DFT results

At the LDA level, Li9NTe3 (#221) shows a calculated smallest direct gap of 1.917 eV.